Q: What does AM05 give for the point defect Bi_{Sn} (site 1 of 3) in orthorhombic PdSn5 (Fmmm, No. 69) (sublattice concentration 1/20)?
A: The density of states N(E) averaged over approximately EF ± 0.4 eV is 0.438 states/eV per atom.

Task: estimate the rVV10 result for PdAl (P213).
Answer: density of states N(E) averaged over approximately EF ± 0.4 eV 0.277 states/eV per atom

Q: What does HSEsol give for tetragonal UCoGa5 (P4/mmm, No. 123)?
A: The density of states N(E) averaged over approximately EF ± 0.4 eV is 0.396 states/eV per atom.

Q: What does HISS give for the point defect Zr_{Pt} in Cu3Au-type CrPt3 (sublattice concentration 1/24)?
A: The density of states N(E) averaged over approximately EF ± 0.4 eV is 0.404 states/eV per atom, the near-EF spin polarization is 4.65 % and the maximum site-projected spin moment is 3.499 Bohr magnetons.